Calculated properties

compound & space group & case & theory & remark & result \\
\hline
amorphous In-Ga-Zn oxide (In:Ga:Zn = 2:1:1) & - & Ga atom (bonded to 5 O; 3.87 Å from the defect) at interstitial H (charge -1; as a hydroxyl; nearest metals Zn at 2.4 Å, Zn at 2.4 Å, Ga at 2.8 Å, In at 2.9 Å and Ga at 3.0 Å) & r²SCAN & not checked against measurements; a learned potential made the glass; it may ionize in a larger cell; metals trap two of the electrons, and in HSE06 such forms are almost never as stable as charge +1; without the cell's charged background, about 0.2 eV higher per unit of positive charge; with the core hole its sign may differ & Ga 1s binding energy shift without final-state effects, relative to the Ga average in the defect-free film -0.23 eV; Ga 1s binding energy shift in the initial-state approximation, relative to the same atom without the defect -0.01 eV \\
hydroxylated hexagonal La2O3(0001), with 10.0 OH per nm² & - & C atom (in C2H3O2; bonded to 3 H and C) of reacted acetic acid (split into C2H3O2 (on La) and H (on O)), coverage 0.83 per nm² & PBEsol ΔSCF on r2SCAN+rVV10 geometries & its lab check passed, but had no case like this; one of several forms of this termination; the surface is metastable, as it has a lower form; other products may be lower; a little less sure, as it converged slowly & E$_B$(C 1s) (adsorbate-free surface E$_{vac}$ = 0, calibrated to one experimental line) 289.38 eV \\
NH$_3$ adsorbed at Rh(111) with 2.5 nm⁻² of pre-adsorbed Me-amd & - & 1.57 nm² cell, Me-amd: N,N'-dimethylacetamidinate & RPBE//rev-vdW-DF2 & the same calculation in rev-vdW-DF2 missed its lab check on clean surfaces; the clean surface's cell may differ in width & change in adsorption energy relative to the clean surface (positive = weaker binding) 0.54 eV \\
non-crystalline Ta$_{45}$Al$_{30}$N$_{25}$ & - & melt-quenched & PBEsol & a learned potential made the glass & N(E$_F$) 0.43 states/(eV atom) \\
O/Ru(0001) at θ = 1/4 ML, hcp hollow sites, (2×2) & - & band of the skeletal bend at C bonded to three C, Pt and Ru (mixed with the skeletal bend at CH bonded to two C and Pt; Ru-C stretch of CH2 bonded to C and Ru; the 3rd highest in wavenumber of 4 such; one mode per cell) at the reacting site after the step Pt(MeCp)Me3 → C9H15Pt* + H* (Pt(MeCp)Me3 dissociates at a C-H bond of the ring's methyl), 1.0 nm² cell & r2SCAN+rVV10 & the product may have lower forms & contribution of the assigned motion to the band 40 % \\
wurtzite AlN & P63mc & B on Al's site next to S on N's site, charge +1, atom: Al with 3 N at 1.85 Å and 1 S at 2.26 Å, 2.3 Å from the defect & r2SCAN ΔSCF & such values missed their lab check, which had only other elements & binding-energy shift of the Al 2p photoemission peak from its position in the defect-free material 0.60 eV; initial-state term of ΔE$_B$(Al 2p) (defective minus perfect crystal) 0.69 eV; final-state contribution to the Al 2p core-level shift relative to the perfect crystal -0.09 eV \\
HCOOH* → HCOO* + H* step on Mo(110) with a PhCH3 precoverage of 1.1 nm⁻² & - & 1.75 nm² cell & r2SCAN+rVV10//rev-vdW-DF2 & the same calculation in rev-vdW-DF2 missed its lab check on clean surfaces' barriers & intrinsic activation energy of the surface step, from the adsorbed reactant 0.57 eV; E$_{TS}$ − E(separately adsorbed products) 1.88 eV \\
nitrogen vacancy (V_N) in the vicinity of the Al$_2$SiO$_5$/GaN(0001) interface & - & 1.5 Å into the GaN from interface 1, the Ga face, (0001), of GaN against Al2SiO5, at a site bonded to 4 Ga, Fermi level at the VBM of GaN, against N2 molecules & HISS & one site in one model; not checked against measurements & defect formation energy in charge state 0 4.50 eV; defect formation energy in charge state -1 7.76 eV; defect formation energy in charge state -3 17.62 eV \\
amorphous In-Ga-O with In:Ga = 1:5 & - & Ga atom (bonded to 4 O; 3.39 Å from the defect) at an O vacancy holding two H (charge 0; as two H on metals; the missing O was bonded to 3 Ga; nearest metals Ga at 1.9 Å, Ga at 2.0 Å, Ga at 2.1 Å, Ga at 3.7 Å and Ga at 3.9 Å) & r²SCAN & not checked against measurements; a learned potential made the glass; with the core hole its sign may differ & Ga 1s binding energy shift without final-state effects, relative to the Ga average in the defect-free film -0.12 eV; Ga 1s binding energy shift in the initial-state approximation, relative to the same atom without the defect -0.01 eV \\
C on Si sites at the coincidence-matched interface of Ta-terminated WC-type TaN(0001) with B20 CoSi(001) & - & one solute atom per 1.54 nm², matched at 8:21 surface cells, rotated by 0°, TaN strained by -0.5% and -1.5% & PBEsol & the same calculation in r2SCAN missed its lab check; an idealized interface, with no sites tried inside the TaN; the interface was relaxed in a higher electronic state; the conductor would break within itself first & change in ideal work of separation per segregant atom, Rice-Wang thermodynamic model, segregant on the CoSi fracture surface (negative if embrittling) 0.99 eV \\
a-InGaZnO$_4$ surface with an areal OH density of 6.9 × 10¹⁴ cm⁻² & - & reaction O-InEt2* + H2O → O-InEt(OH)* + C2H6 (co-reactant's ligand exchange; following O-H* + InEt3 → O-InEt2* + C2H6; the grafted In is bonded to two O of the surface), 1.16 nm² cell & RPBE//r2SCAN+rVV10 & not checked against measurements; one patch of a glass that a learned potential made & E(pre-reaction complex) − E(surface) − E(gas-phase reactant) -0.28 eV; net energy change from isolated reactants to isolated products at the most favorable site examined -1.29 eV \\
Pca2₁ HfO$_2$ with 12.5% Gd on cation sites and 6.25% F on anion sites & - & stress-free, one quasi-random Hf28Gd4O60F4 cell & PBEsol & not checked against measurements & bulk modulus K (VRH) 211 GPa; Hill-averaged shear modulus 100 GPa \\
F on O's site in amorphous In-Ga-Zn oxide (In:Ga:Zn = 1:3:6) & - & - & HSE06 (relaxed in HSE06) & a learned potential made the glass; not checked against measurements; a lower hop is often missed; one hop doesn't show how mobile it is & SD of the lowest hop barrier over sites, F hopping at charge +1 0.54 eV \\
clean (111) surface of aluminum & - & O atom (in CO; bonded to C) of reacted CO2 (split into O (on Al) and CO (on Al)), coverage 0.91 per nm² & r2SCAN ΔSCF on r2SCAN+rVV10 geometries & not checked against measurements; other products may be lower & O 1s binding energy shift relative to O bonded to C in gas-phase CO$_2$ (work function of the adsorbate-free surface added) -4.73 eV; O 1s BE shift, initial-state part (adsorbate-free surface WF added, reference: O bonded to C in gas-phase CO$_2$) 0.41 eV; O 1s BE shift due to final-state effects, referenced to O bound to C in CO$_2$ vapor (WF of the adsorbate-free surface added to the BE) -5.14 eV \\
single Ga adatom on monolayer MoS$_2$ & - & - & transition-state theory on r2SCAN+rVV10 & this method missed its lab check on barriers; the program warned about an electronic state; may depend on the cell and k-mesh; only a scale, as the barrier is under 3 kT & k$_{hop}$ per path along the easiest direction (T = 400 °C) 3e+11 s⁻¹ \\
CO adsorbed on Si-terminated IrSi(011) (axes b < a < c) precovered with 2.5 Cl per nm² & - & 1.57 nm² cell & optB88-vdW//rev-vdW-DF2 & the same calculation in rev-vdW-DF2 missed its lab check on clean surfaces & adsorption energy (negative values indicate binding) -1.46 eV; change in adsorption energy relative to the clean surface (positive = weaker binding) -0.02 eV \\
anatase (titanium(IV) oxide) & - & indium replacing titanium (In$_\text{Ti}$) & DD-RSH-CAM & this method missed its lab check & (2+/3+) level relative to the valence band maximum 1.48 eV; (2+/3+) level's depth below the conduction band minimum 3.18 eV; (0/2+) level relative to the valence band maximum 1.48 eV; (0/2+) level's depth below the conduction band minimum 3.18 eV \\
gaseous SeH(OMe) & - & name: hydrido(methoxo)selenium & binary-encounter-Bethe (BEB) theory on G0W0 levels//ωB97X-D3(BJ) & not checked against measurements & ⟨σ$_{ion}$ v⟩ for Maxwellian electrons at kT_e = 2 eV 3.2e-16 m³/s; ⟨σ$_{ion}$ v⟩ for Maxwellian electrons at kT_e = 3 eV 2.3e-15 m³/s; ⟨σ$_{ion}$ v⟩ for Maxwellian electrons at kT_e = 5 eV 1.4e-14 m³/s; ⟨σ$_{ion}$ v⟩ for Maxwellian electrons at kT_e = 10 eV 6.8e-14 m³/s \\
3-layer stack of α-In2Se3-type In2S3 (fourfold side down) in AbBcA BaAcB AbBcA stacking & - & sites lettered from the bottom, anions in capitals & rev-vdW-DF2 & not checked against measurements; rough, as the gap is nearly or fully closed & electrostatic potential step Δφ across the slab (vacuum above minus below) -2779.1 mV; vertical 2D polarization (up is positive) -24.607 pC/m \\
tetragonal (P42/nmc) ZrO2 with Gd on 12.5% of the cation sites and F on 6.25% of the anion sites & - & stress-free, one quasi-random Zr28Gd4O60F4 cell & r2SCAN+rVV10 & - & mean atomic charge of Zr from Bader analysis 2.69 e \\
rutile GeO2 (P42/mnm) with Si on 4.17% of the Ge sites (1.5×10²¹ cm⁻³) & - & periodic array of neutral dopants, at the undoped r2SCAN lattice, no spin-orbit coupling & HSE06 on r2SCAN geometries & this method missed its lab check & calculated bandgap shift upon doping, measured between the host-like band edges -0.003 eV \\
reaction Cu(P(CH3)3)Cp(g) + 2 AlH3(N(CH3)3)(g) → CuAl(s) + AlCp(g) + 2 N(CH3)3(g) + P(CH3)3(g) + 3 H2(g) & - & - & r2SCAN+rVV10//rev-vdW-DF2 & this method missed its lab check, putting depositions too far uphill & ΔE$_{rxn}$ (electronic) 0.26 eV; reaction free energy ΔG(T = 200 °C, p$_i$ = 1 bar for each gas) -2.23 eV; reaction free energy ΔG(T = 300 °C, p$_i$ = 1 bar for each gas) -2.71 eV; reaction free energy ΔG(T = 400 °C, p$_i$ = 1 bar for each gas) -3.18 eV \\
zinc-blende GeSi & F-43m & Ir on Si's site, ordered model, charge +1 & HSE06 & from a small supercell, whose images affect the defect strongly & radial distance R of the 4 nearest Ge atoms from Ir 2.40 Å; Ir–Ge bond-stretching stiffness for each of the 4 Ge atoms closest to Ir 9.4 eV/Å² \\
amorphous In-Ga-O with In:Ga = 2:1 & - & O atom (bonded to 3 In and 1 Ga at 1.85 to 2.57 Å), defect-free, quenched sample 5 & r2SCAN with semicore states & such values missed their lab check; a learned potential made the glass & NQCC C_Q for ¹⁷O -2.28 MHz \\
non-polar orthorhombic (Pbcn) HfO2 with Pr on 6.25% of the cation sites and compensating vacancies on 1.56% of the O sites & - & stress-free, one quasi-random Hf30Pr2O63 cell & r²SCAN & not checked against measurements & energy referenced to the polar Pca21 structure 40.4 meV per formula unit \\
Ta(110)/w-Ga$_{0.67}$Sc$_{0.33}$N(0001)/Ta(110) capacitor in short circuit & - & 8 cation planes thick, ordered alloy with zigzag chains of the rarer cation, bcc Ta strained to fit the film, single domain, planes counted from the interface that the polarization points away from & r2SCAN+rVV10 & not checked against measurements; the electrode is strained by up to 6.4%; an interface reacted & DOS at the Fermi level in cation layer 1 0.13 per eV per cation; DOS at the Fermi level in cation layer 2 0.011 per eV per cation; DOS at the Fermi level in cation layer 3 0.0014 per eV per cation; DOS at the Fermi level in cation layer 4 0.00026 per eV per cation; DOS at the Fermi level in cation layer 5 0.00073 per eV per cation; DOS at the Fermi level in cation layer 6 0.0064 per eV per cation \\
monoclinic zirconium(IV) oxide & P2$_1$/c & platinum replacing zirconium (Pt$_\text{Zr}$), charge +1, spin 1/2, about C1 symmetry, nucleus: Zr with 7 O at 2.03 to 2.38 Å, 2.38 Å from the atom with the most spin & DD-PBE0 on HSE06 geometries & hardly checked against measurements for such a metal; the isotropic part is numerically unsure by about 3 MHz; the isotropic part lacks core polarization & isotropic hyperfine parameter a for zirconium-91 5.14 MHz \\
beta-gallium sesquioxide & - & phosphorus replacing oxygen (P$_\text{O}$), on the O site with 3 Ga neighbours at a mean 1.91 Å, net spin 0 μB at charge +1 and 1 μB at charge 0, in a metastable form at charge +1 & HISS & a lower electronic state was found; one charge is never the lowest (negative U); such values missed their lab check & E$_{rel}$ (q = +1, from the q = 0 geometry) 2.56 eV \\
displacement of 2 H$_2$O from aqueous [Cr(C$_2$H$_8$N$_2$)(H$_2$O)$_4$]³⁺ by one C$_2$H$_8$N$_2$ to form [Cr(C$_2$H$_8$N$_2$)$_2$(H$_2$O)$_2$]³⁺ & - & ligand, in any protonation state: ethylenediamine & ωB97M-V/SMD//B3LYP-D4 with no outer waters & this method missed its lab check; the method's mean absolute error on like measurements is 9.3 log units & common logarithm of the equilibrium binding constant at 25 °C 15.9; ΔG° of reaction at 25 °C -90.6 kJ/mol \\
TiC & Fm-3m & He migration by the interstitial mechanism, at rest He takes a site of C and pushes that atom out, under 1 bar of He, as if the solution stayed dilute and no compound formed & r2SCAN + harmonic transition-state theory & not checked against measurements; reaching this path from the most stable site may cost more & log10 P (permeability in atoms/m/s, T = 100 °C) -65.9; log10 P (permeability in atoms/m/s, T = 400 °C) -29.3; log10 P (permeability in atoms/m/s, T = 800 °C) -12.4 \\
amorphous In-Zn-O with In:Zn = 1:1 & - & In atom (with a share of the trapped electrons; neighbours O at 2.07, 2.12 and 2.35 Å; nearest metal Zn at 2.63 Å; 3.38 Å from the defect) at interstitial H (charge -1; as a hydroxyl; nearest metals Zn at 2.4 Å, Zn at 2.5 Å, Zn at 2.6 Å, Zn at 2.8 Å and In at 3.3 Å) & r²SCAN & not checked against measurements; a learned potential made the glass; it may ionize in a larger cell; metals trap two of the electrons, and in HSE06 such forms are almost never as stable as charge +1; without the cell's charged background, about 0.2 eV higher per unit of positive charge; with the core hole its sign may differ & In 1s binding energy shift without final-state effects, relative to the In average in the defect-free film -0.28 eV; In 1s binding energy shift in the initial-state approximation, relative to the same atom without the defect -0.17 eV \\
aqueous conversion of [Bi(C4H5O6)(H2O)7]²⁺ (square antiprismatic, singlet, ligand bound by 1 carboxyl O, protonated at alcohol O ×2 and carboxyl O) to [Bi(C4H5O6)(H2O)6]²⁺ (pentagonal bipyramidal, singlet, ligand bound by 1 carboxyl O, protonated at alcohol O ×2 and carboxyl O) & - & balanced by liquid water; ligand, in any protonation state: L-tartrate & PBE0-D3(BJ)/SMD//B3LYP-D4 with no outer waters & not checked against measurements & standard Gibbs free energy change at 25 °C 17.5 kJ/mol \\